Simulation summary

r2SCAN meta-GGA gives Rh6Cu3Sn2Si [Immm] a calculated density of 10.72 g/cm3, an average nearest-neighbor distance of 2.548 Å, an a-axis length of 4.262 Å, a unit-cell parameter b of 6.120 Å, a c of 12.75 Å and a mean Si–neighbor distance (8 nearest neighbors) of 2.512 Å.

r2SCAN+rVV10 predicts that Ir2Ni [P-3m1] has a mean atomic volume of 13 Å3/atom.